Computed values

Formula  Space group  Functional  Result
Ti3Cr3BP2  P-62m  r2SCAN  V/N 12.3 Å^3/atom
double perovskite FeIrO6Sr2  C2/m  HSE06  magnetic moment 0.00 μB per atom
IrO6Os2  P4_2/mnm  PBEsol  V/N 10.5 Å^3/atom
AgAsS2  Cc  r2SCAN  formation enthalpy -0.15 eV/atom